We ran r2SCAN ΔSCF on r2SCAN+rVV10 geometries on a surface Cu atom (bonded to 9 Cu, and to Ge of the adsorbate; level with the adsorbate-free surface's top heavy atom; one of 2 alike) beside reacted GeH4 (split into GeH3 (on Cu) and H (on Cu)) on bare Cu(111) slab (areal coverage of 1.14 per square nanometer) (remark: its lab check passed, but had no case like this; other products may be lower) and found that its Cu 2p3/2 binding energy (referenced to the Fermi level, calibrated to one measured line) is 932.71 eV, its Cu 2p3/2 binding energy shift relative to the substrate peak is -0.10 eV, its ΔBE_initial(Cu 2p3/2) vs. substrate peak is -0.17 eV and its Cu 2p3/2 XPS shift due to final-state effects, measured from the substrate's own peak is 0.07 eV.